Computed values

When Ga₆P₄AsSb (P3m1) is calculated with LAK (remark: doubtful: it includes the strain energy of another functional's geometry), the formation energy from the elements is -0.4 eV per atom.
We ran SG4 on Sc2Ir3Zn (P-3m1) and found that its D(E) averaged from about 0.2 eV below to about 0.2 eV above E_F is 0.321 states/eV per atom.